the reaction Si2H6* → SiH3SiH2* + H* on Mo(110) precovered with 8.0 O per nm² (1.12 nm² cell) was studied in harmonic transition-state theory on optB88-vdW//rev-vdW-DF2 (remark: the same calculation in rev-vdW-DF2 missed its lab check on clean surfaces' barriers; the layer rearranges into a higher form than its reference, and a lower one may exist; an adsorbate has partly split; an adsorbed state may be short-lived; it may split as it lands), where its log10 of the forward rate constant in s⁻¹ at 200 °C equals 12.4, its log10 of the forward rate constant in s⁻¹ at 300 °C equals 12.4 and its log10 of the forward rate constant in s⁻¹ at 400 °C equals 12.5.
Within DFT (PBEsol), anatase TiO2 with 1 Mg for Ti and 2 interstitial H in 16 formula units (lowest arrangement found, stress-free, space group P1, the ideal anatase cell's axes a ≤ b, single domain at 0 K and fixed strain) (remark: the same calculation in r2SCAN+rVV10 missed its lab check) is found to have an avg. static dielectric constant κ of 50.2, a static dielectric constant along a of 59.8, a static κ along the b axis of 64.8 and a static dielectric constant along c of 26.1.